First-principles data

Compound	Case	Method	Remark	Result
gaseous SiClBr2I	name: dibromochloroiodosilane	CCSD(T)//ωB97X-D3(BJ)	-	vertical IE 10.03 eV; adiabatic ionisation energy 9.78 eV
gaseous Ru(chd)	name: (1,3-cyclohexadiene)ruthenium	ωB97M-V//ωB97X-D3(BJ)	not checked against measurements	vertical IE 6.23 eV; adiabatic ionisation energy 6.06 eV; vertical electron affinity EA_v 0.23 eV; EA_ad 0.28 eV; vertical photodetachment energy of the anion 0.24 eV
gaseous Fe(PF3)	name: (trifluorophosphine)iron	r²SCAN-D4//ωB97X-D3(BJ)	not checked against measurements; a ground state's spin is unsure	vertical IE 6.96 eV; adiabatic ionisation energy 6.86 eV; vertical electron affinity EA_v 0.79 eV; EA_ad 1.02 eV
gaseous Hf(NMe2)3(OEt)	name: tris(dimethylamido)(ethoxo)hafnium	PBE0-D3(BJ)//ωB97X-D3(BJ)	not checked against measurements	vertical IE 7.30 eV; adiabatic ionisation energy 6.78 eV
gaseous SiH3(Me-amd)	name: (N,N'-dimethylacetamidinato)silane	PBE0-D3(BJ)//ωB97X-D3(BJ)	not checked against measurements	vertical IE 8.02 eV; AIE (cation rearranges) 7.04 eV
gaseous AsOI	name: iodooxoarsenic	CCSD(T)//ωB97X-D3(BJ)	not checked against measurements	vertical IE 9.97 eV; adiabatic ionisation energy 9.49 eV; EA_ad 1.92 eV
gaseous RhMeCl	name: chloro(methyl)rhodium	ωB97M-V//ωB97X-D3(BJ)	not checked against measurements	vertical IE 8.90 eV; adiabatic ionisation energy 8.78 eV; vertical electron affinity EA_v 1.55 eV; EA_ad 2.14 eV; vertical photodetachment energy of the anion 2.74 eV
gaseous ReCl2	name: rhenium dichloride	ωB97M-V//ωB97X-D3(BJ)	not checked against measurements	vertical IE 9.49 eV; adiabatic ionisation energy 8.88 eV; vertical electron affinity EA_v 2.42 eV; EA_ad 2.44 eV; vertical photodetachment energy of the anion 2.46 eV
gaseous SnMe3Et	name: ethyltrimethyltin	r²SCAN-D4//ωB97X-D3(BJ)	not checked against measurements	vertical IE 8.77 eV; adiabatic ionisation energy 7.86 eV
gaseous In(vinyl)3	name: trivinylindium	B2GP-PLYP-D3(BJ)//ωB97X-D3(BJ)	not checked against measurements	vertical IE 9.17 eV; adiabatic ionisation energy 8.21 eV; vertical electron affinity EA_v 0.05 eV; EA_ad 0.49 eV; vertical photodetachment energy of the anion 1.21 eV
gaseous In(CF3)	name: (trifluoromethyl)indium	PBE0-D3(BJ)//ωB97X-D3(BJ)	not checked against measurements	vertical IE 8.60 eV; adiabatic ionisation energy 7.90 eV; vertical electron affinity EA_v 0.74 eV; EA_ad 0.81 eV; vertical photodetachment energy of the anion 0.86 eV
gaseous SnMe2(vinyl)	name: dimethyl(vinyl)tin	r²SCAN-D4//ωB97X-D3(BJ)	not checked against measurements	vertical IE 7.14 eV; adiabatic ionisation energy 6.36 eV; vertical electron affinity EA_v 0.98 eV; EA_ad 1.63 eV; vertical photodetachment energy of the anion 2.07 eV
gaseous SeMe(SH)	name: methyl(sulfanyl)selenium	r²SCAN-D4//ωB97X-D3(BJ)	not checked against measurements	vertical IE 8.78 eV; adiabatic ionisation energy 8.09 eV; EA_ad 0.79 eV; vertical photodetachment energy of the anion 1.98 eV
gaseous Mn(O2CH)	name: (formato)manganese	r²SCAN-D4//ωB97X-D3(BJ)	not checked against measurements	vertical IE 7.66 eV; adiabatic ionisation energy 7.43 eV; vertical electron affinity EA_v 0.65 eV; EA_ad 0.65 eV; vertical photodetachment energy of the anion 1.03 eV
gaseous VCp2	name: bis(cyclopentadienyl)vanadium	PBE0-D3(BJ)//ωB97X-D3(BJ)	-	vertical IE 6.72 eV; adiabatic ionisation energy 6.63 eV
gaseous Hf(NHMe)(OMe)3	name: trimethoxo(methylamido)hafnium	PBE0-D3(BJ)//ωB97X-D3(BJ)	not checked against measurements	vertical IE 7.98 eV; adiabatic ionisation energy 7.50 eV
gaseous SrMe	name: methylstrontium	r²SCAN-D4//ωB97X-D3(BJ)	not checked against measurements	vertical IE 5.12 eV; adiabatic ionisation energy 5.09 eV; vertical electron affinity EA_v 0.73 eV; EA_ad 0.75 eV; vertical photodetachment energy of the anion 0.75 eV
gaseous SnH(OMe)	name: hydrido(methoxo)tin	r²SCAN-D4//ωB97X-D3(BJ)	not checked against measurements	vertical IE 8.87 eV; adiabatic ionisation energy 8.39 eV; vertical electron affinity EA_v 0.84 eV; EA_ad 1.03 eV; vertical photodetachment energy of the anion 1.12 eV
gaseous ReO2(NMe2)	name: (dimethylamido)dioxorhenium	r²SCAN-D4//ωB97X-D3(BJ)	not checked against measurements	vertical IE 8.16 eV; adiabatic ionisation energy 8.10 eV; vertical electron affinity EA_v 0.52 eV; EA_ad 1.21 eV; vertical photodetachment energy of the anion 2.24 eV
gaseous GaMe2(NHtBu)	name: (tert-butylamido)dimethylgallium	B2GP-PLYP-D3(BJ)//ωB97X-D3(BJ)	-	vertical IE 8.27 eV
gaseous Pd(O2CH)	name: (formato)palladium	ωB97M-V//ωB97X-D3(BJ)	not checked against measurements	vertical IE 9.54 eV; adiabatic ionisation energy 9.14 eV; adiabatic electron affinity including structural rearrangement of the anion 1.49 eV; anion VDE (rearranged anion structure) 1.99 eV
gaseous ZnEt(NiPr2)	name: (diisopropylamido)(ethyl)zinc	ωB97M-V//ωB97X-D3(BJ)	not checked against measurements	vertical IE 7.24 eV; adiabatic ionisation energy 7.00 eV
gaseous PtMe3	name: trimethylplatinum	CCSD(T)//ωB97X-D3(BJ)	not checked against measurements	vertical IE 7.38 eV; adiabatic ionisation energy 6.49 eV; vertical electron affinity EA_v 1.15 eV; EA_ad 2.11 eV
gaseous SeHF	name: fluorohydridoselenium	B2GP-PLYP-D3(BJ)//ωB97X-D3(BJ)	not checked against measurements	vertical IE 9.88 eV; adiabatic ionisation energy 9.79 eV; vertical electron affinity EA_v 0.08 eV; vertical photodetachment energy of the anion 2.58 eV
gaseous CHI2	name: diiodomethyl radical	PBE0-D3(BJ)//ωB97X-D3(BJ)	not checked against measurements	vertical IE 7.84 eV; vertical electron affinity EA_v 0.84 eV; EA_ad 1.78 eV; vertical photodetachment energy of the anion 2.62 eV
gaseous LaMe	name: methyllanthanum	PBE0-D3(BJ)//ωB97X-D3(BJ)	not checked against measurements; not a one-electron transition, so may not be a spectrum's first strong band	vertical IE 5.41 eV
gaseous W(CO)4(CNMe)	name: tetracarbonyl(methyl isocyanide)tungsten	r²SCAN-D4//ωB97X-D3(BJ)	not checked against measurements	vertical IE 7.64 eV; adiabatic ionisation energy 7.61 eV; vertical electron affinity EA_v 1.50 eV; EA_ad 1.94 eV; vertical photodetachment energy of the anion 2.25 eV
gaseous Ti(SiH3)4	name: tetrakis(silyl)titanium	ωB97M-V//ωB97X-D3(BJ)	not checked against measurements	vertical IE 8.80 eV; vertical electron affinity EA_v 2.78 eV; EA_ad 3.17 eV; vertical photodetachment energy of the anion 3.44 eV
gaseous Mo(CO)4(PMe3)	name: tetracarbonyl(trimethylphosphine)molybdenum	ωB97M-V//ωB97X-D3(BJ)	not checked against measurements	vertical IE 7.31 eV; vertical electron affinity EA_v 1.09 eV; EA_ad 1.26 eV; vertical photodetachment energy of the anion 1.58 eV
gaseous GaO2	name: gallium dioxide	B2GP-PLYP-D3(BJ)//ωB97X-D3(BJ)	not checked against measurements	vertical IE 10.70 eV; vertical electron affinity EA_v 3.98 eV; vertical photodetachment energy of the anion 4.24 eV
gaseous C6H5Cl	name: chlorobenzene	r²SCAN-D4//ωB97X-D3(BJ)	this method's mean absolute error is over its lab check's limit	vertical IE 8.94 eV
gaseous AlMe2(SiMe3)	name: dimethyl(trimethylsilyl)aluminium	ωB97M-V//ωB97X-D3(BJ)	not checked against measurements	vertical IE 8.29 eV; adiabatic ionisation energy 7.50 eV; EA_ad 0.19 eV; vertical photodetachment energy of the anion 0.85 eV